First-principles data

We ran HSE06 hybrid DFT on vanadium incorporated on the titanium sublattice in tetragonal strontium titanium oxide (charge 0, spin 1/2, about C1 symmetry, nucleus: V with 6 O at 1.75 to 2.02 Å, part of the defect and with the most spin) (remark: transition-metal guests' couplings missed their lab check; some of the distortion may be the host's own; the orbital term is left out, and may be large) and found that its isotropic ⁵¹V hyperfine coupling a is -126 MHz and its axial ⁵¹V hyperfine coupling b (A∥ = a + 2b) is -108 MHz.
We ran PBE0-D3(BJ)//ωB97X-D3(BJ) on the gas-phase ligand exchange TiI4 + GeH4 → TiHI3 + GeH3I (remark: not checked against measurements) and found that its reaction enthalpy at 298 K is 98.1 kJ/mol.
When Ti(CH3)Cl3 + AlI3 → Ti(CH3)Cl2I + AlClI2 (gas-phase ligand exchange) is calculated with ωB97X-D3(BJ), the Ti-I distance (new bond in the first product) is 2.52 Å, the Ti-I Mayer bond order (new bond in the first product) is 1.22 and the Hirshfeld charge on the Ti in the first product is 0.39 e.
When SiH2(NEt2)2 adsorbed on bare Ta(110) (coverage 0.81 × 10¹⁴ cm⁻², molecular state) is calculated with rev-vdW-DF2 (remark: at best metastable, as a reacted form is lower in r2SCAN+rVV10), the shortest bond from adsorbate Si to surface Ta is 2.58 Å.
We ran r2SCAN-D4/SMD//B3LYP-D4 with no outer waters on the aqueous conversion of [Ti(NO3)(H2O)5]²⁺ (pentagonal bipyramidal, doublet, ligand bound by 2 O) to [Ti(NO3)(H2O)6]²⁺ (square antiprismatic, doublet, ligand bound by 2 O) (balanced by liquid water; ligand, in any protonation state: nitrate) (remark: not checked against measurements) and found that its standard Gibbs energy change at 25 °C is 21.2 kJ/mol.
We ran RPBE//r2SCAN+rVV10 on the reaction Sn* + 4 F* + 2 H(Me2amd)(g) → Sn vacancy + SnF2(Me2amd)2(g) + 2 HF(g) (Me2amd = N,N'-dimethylacetamidinate) at a top Sn atom (originally bonded to 6 F) on (001)-oriented SnF4 surface (1.65 nm² slab cell) (remark: r2SCAN+rVV10 missed its lab check on which materials etch) and found that its overall reaction energy per atom removed is 1.28 eV.
When Cr at the fcc Cu Σ5 (310)[001] symmetric tilt GB (area per solute atom of 0.81 nm²) is calculated with GGA-PBEsol (remark: the same calculation in r2SCAN missed its lab check), the segregation energy from a substitutional site in bulk Cu (negative if bound) (most stable site) is -0.49 eV.
When the reaction Ru(Me-amd)2(CO)2* → Ru(Me-amd)2(CO)* + CO* on Ru(0001) precovered with 5.7 NH per nm² (1.59 nm² cell, Me-amd: N,N'-dimethylacetamidinate) is calculated with rev-vdW-DF2 (remark: this method missed its lab check on clean surfaces' barriers), the activation barrier from the adsorbed reactant is 0.22 eV and the energy of the transition state relative to the gas-phase reactant is -3.14 eV.
When the etch step *Ti + *OH + HBr(g) → *Ti-Br + H2O(g) (HBr turning OH into H2O; once the site has reacted with 1 HBr) on adsorbate-free anatase TiO2(001) (1.28 nm² slab cell) is calculated with rev-vdW-DF2//r2SCAN+rVV10 (remark: not checked against measurements; other bonds change too; the surface is metastable, as it has a lower form), the reaction energy (from the separated reactants to the separated products, at the best site found) is -0.15 eV.
When the gas-phase protolysis IrCl(CO)3 + HI → IrI(CO)3 + HCl is calculated with ωB97M-V//ωB97X-D3(BJ), the Eckart tunneling factor at the highest transition state (100 °C) is 1.1, the Eckart tunneling factor at the highest transition state (200 °C) is 1.1, the Eckart tunneling factor at the highest transition state (300 °C) is 1 and the Eckart tunneling factor at the highest transition state (400 °C) is 1.
When Al on Si's site next to a vacancy of N in β-Si3N4 [P63/m] (on the N site with 3 Si neighbours at a mean 1.73 Å, net spin 1 μB at charge +1 and 0 μB at charge 0) is calculated with r2SCAN + one-dimensional multiphonon theory with HSE06 coupling (remark: one charge is never the lowest (negative U); one charge would lose its carrier to a band; from an extrapolated curve; such values missed their lab check badly, and real capture can be far faster), the direct multiphonon capture cross-section at 300 K (hole capture at charge 0) is 5.3e-22 cm².
When an O atom (bonded to 2 Ga and 1 Zn; 3.37 Å from the defect) at an O vacancy holding two H (charge 0; as two H on metals; the missing O was bonded to 2 Ga and 1 Zn; nearest metals Ga at 1.8 Å, Zn at 2.0 Å, Zn at 3.0 Å, Zn at 3.1 Å and Ga at 3.2 Å) in non-crystalline Ga-Zn oxide of metal composition Ga:Zn = 1:1 is calculated with HSE06 on r2SCAN geometries (remark: such values missed their lab check; a learned potential made the glass; includes a lasting rearrangement of the glass; the sign means little, as η is near 1), the quadrupole coupling C_Q of ¹⁷O is 4.13 MHz.